Formula, Case, Method, Remark, Reaction energy (electronic) [eV], "Thermodynamic driving force as ΔG of reaction at 200 °C, each gas at 1 bar [eV]", "Thermodynamic driving force as ΔG of reaction at 300 °C, each gas at 1 bar [eV]", "Thermodynamic driving force as ΔG of reaction at 400 °C, each gas at 1 bar [eV]"
reaction Ru(cod)(CO)3(g) + 19 O3(g) → Ru(s) + 11 CO2(g) + 6 H2(g) + 19 O2(g), "cod: 1,5-cyclooctadiene", optB88-vdW//rev-vdW-DF2, "this method missed its lab check, putting depositions too far uphill", -64.17, -75.30, -77.45, -79.58
reaction Mo(PhEt)2(g) → Mo(s) + 2 cyclo[C(CHCH2)CHCHCHCHCH](g) + 2 H2(g), PhEt: ethylbenzene, optB88-vdW//rev-vdW-DF2, "this method missed its lab check, putting depositions too far uphill", 1.30, -1.40, -1.87, -2.35